According to r2SCAN with HSE06's shift, amorphous Zn80Ga14In6 oxide (remark: a learned potential made the glass) has a refractive index at 633 nm of 2.067.

According to r2SCAN with HSE06's shift, amorphous 41.5ZnO–32.7SnO₂–13.2In₂O₃–12.6Ga₂O₃ (mol%) (remark: a learned potential made the glass) has a refractive index at 633 nm of 2.024.

According to r2SCAN with HSE06's shift, amorphous 50In₂O₃–19.5Al₂O₃–30.5ZrO₂ (mol%) (remark: a learned potential made the glass) has a refractive index at 633 nm of 2.018.

According to r2SCAN with HSE06's shift, a-Si₆₅H₃₅ (2.146 g/cc) (remark: a learned potential made the glass; this method failed a lab check: refractive index) has a refractive index at 633 nm of 3.615.

According to r2SCAN with HSE06's shift, a-Si₄₄C₃₁H₂₅ (2.087 g/cc) (remark: a learned potential made the glass; this method failed a lab check: refractive index) has a refractive index at 633 nm of 2.592.

According to r2SCAN with HSE06's shift, a-Si₄₈H₂₉N₂₃ (2.464 g/cc) (remark: a learned potential made the glass; this method failed a lab check: refractive index) has a refractive index at 633 nm of 2.875.

According to r2SCAN with HSE06's shift, amorphous 63.4ZnO–24.2In₂O₃–12.4SiO₂ (mol%) (remark: a learned potential made the glass) has a refractive index at 633 nm of 2.023.

At the r2SCAN with HSE06's shift level, amorphous In60Sn21Ga11Zn8 oxide (remark: a learned potential made the glass) shows a refractive index at 633 nm of 2.115.

According to r2SCAN with HSE06's shift, amorphous Sn38Ga26In20Zn16 oxide (remark: a learned potential made the glass) has a refractive index at 633 nm of 2.052.

At the r2SCAN with HSE06's shift level, amorphous 29.7Ga₂O₃–26.6In₂O₃–43.8ZnO (mol%) (remark: a learned potential made the glass) shows a refractive index at 633 nm of 2.011.

According to r2SCAN with HSE06's shift, a-Si₅₈C₄₂ (2.658 g/cc) (remark: a learned potential made the glass; this method failed a lab check: refractive index) has a refractive index at 633 nm of 3.286.

According to r2SCAN with HSE06's shift, amorphous In56Hf28Zn16 oxide (remark: a learned potential made the glass) has a refractive index at 633 nm of 2.071.

At the r2SCAN with HSE06's shift level, amorphous Si46H28C18N8 at 2.464 g/cm³ (remark: a learned potential made the glass; this method failed a lab check: refractive index) shows a refractive index at 633 nm of 2.961.

At the r2SCAN with HSE06's shift level, amorphous Zn67In24Sn9 oxide (remark: a learned potential made the glass) shows a refractive index at 633 nm of 2.138.

At the r2SCAN with HSE06's shift level, amorphous 48.9SnO₂–42.4ZnO–8.7In₂O₃ (mol%) (remark: a learned potential made the glass) shows a refractive index at 633 nm of 2.081.

According to r2SCAN with HSE06's shift, amorphous 61.1ZnO–26.4Ga₂O₃–12.5In₂O₃ (mol%) (remark: a learned potential made the glass) has a refractive index at 633 nm of 2.000.

According to r2SCAN with HSE06's shift, amorphous 45.1Ga₂O₃–18.9In₂O₃–36.1ZnO (mol%) (remark: a learned potential made the glass) has a refractive index at 633 nm of 1.960.

At the r2SCAN with HSE06's shift level, a-Si₆₀C₄₀ (2.342 g/cc) (remark: a learned potential made the glass; this method failed a lab check: refractive index) shows a refractive index at 633 nm of 2.929.

At the r2SCAN with HSE06's shift level, amorphous Si74H17O9 at 2.351 g/cm³ (remark: a learned potential made the glass; this method failed a lab check: refractive index) shows a refractive index at 633 nm of 3.788.

According to r2SCAN with HSE06's shift, amorphous Zn48Ga38Sn14 oxide (remark: a learned potential made the glass) has a refractive index at 633 nm of 1.982.

At the r2SCAN with HSE06's shift level, amorphous 64.7ZnO–13.5Al₂O₃–17.6SnO₂–4.1Ga₂O₃ (mol%) (remark: a learned potential made the glass) shows a refractive index at 633 nm of 1.928.

At the r2SCAN with HSE06's shift level, amorphous 37.9In₂O₃–62.1ZnO (mol%) (remark: a learned potential made the glass) shows a refractive index at 633 nm of 2.162.

According to r2SCAN with HSE06's shift, amorphous 40.7In₂O₃–51.9ZnO–7.4Al₂O₃ (mol%) (remark: a learned potential made the glass) has a refractive index at 633 nm of 2.070.

According to r2SCAN with HSE06's shift, amorphous Sn65In35 oxide (remark: a learned potential made the glass) has a refractive index at 633 nm of 2.097.

At the r2SCAN with HSE06's shift level, a-Si₅₄N₄₆ (2.952 g/cc) (remark: a learned potential made the glass; this method failed a lab check: refractive index) shows a refractive index at 633 nm of 2.769.

According to r2SCAN with HSE06's shift, amorphous 55.8SnO₂–21.2Ga₂O₃–23ZnO (mol%) (remark: a learned potential made the glass) has a refractive index at 633 nm of 2.016.

At the r2SCAN with HSE06's shift level, amorphous In66Ga34 oxide (remark: a learned potential made the glass) shows a refractive index at 633 nm of 2.060.

At the r2SCAN with HSE06's shift level, amorphous In40Sn24Ga23Zn13 oxide (remark: a learned potential made the glass) shows a refractive index at 633 nm of 2.071.

According to r2SCAN with HSE06's shift, amorphous 28.1Ga₂O₃–56.1SnO₂–15.8In₂O₃ (mol%) (remark: a learned potential made the glass) has a refractive index at 633 nm of 2.028.

At the r2SCAN with HSE06's shift level, amorphous In69Sn16Ga15 oxide (remark: a learned potential made the glass) shows a refractive index at 633 nm of 2.099.

According to r2SCAN with HSE06's shift, amorphous Si59B21Al15Ti5 oxide (remark: a learned potential made the glass) has a refractive index at 633 nm of 1.516.

At the r2SCAN with HSE06's shift level, amorphous Zn54In39Sn7 oxide (remark: a learned potential made the glass) shows a refractive index at 633 nm of 2.137.